Computed values

r²SCAN+SOC run on triclinic RbSnCl₂I [P1̄, No. 2], (110) surface plane, film 13.8 angstroms in thickness (remark: doubtful: it includes the strain energy of another functional's geometry) finished: surface formation energy = 0.10 J m-2
DFT (r2SCAN) run on orthorhombic YAlC [Cmcm, No. 63], (110) surface plane, film 9.7 angstroms in thickness finished: surface formation energy = 2.16 J m-2